Simulation summary

We ran ωB97X-D3(BJ) on gaseous ZnF(OH)⁺ (doublet, cation of: fluoro(hydroxo)zinc) and found that its internuclear separation R(Zn–F) is 1.707 Å, its internuclear separation R(Zn–O) is 1.941 Å and its angle subtended at Zn by F and O is 179 deg.
When the product complex of the gas-phase ligand exchange MoF5 + Zn(C2H5)2 → Mo(C2H5)F4 + Zn(C2H5)F (doublet) is calculated with ωB97X-D3(BJ), the Zn–F distance (bond formed in the reaction) is 2.05 Å and the Zn-F Mayer bond order (bond formed by the reaction) is 0.26.
We ran PBE0-D3(BJ) on gaseous ZnF2 and found that its central-atom-to-ligand Zn-F distance is 1.718 Å, its intrinsic atomic orbital charge on the central Zn is 1.54 e and its net atomic charge of the central zinc atom by Bader partitioning is 1.38 e.
We ran ωB97X-D3(BJ) on gaseous ZnFI⁻ (doublet, anion of: fluoroiodozinc) and found that its internuclear separation R(Zn–F) is 1.867 Å, its internuclear separation R(Zn–I) is 2.635 Å and its angle subtended at Zn by F and I is 118 deg.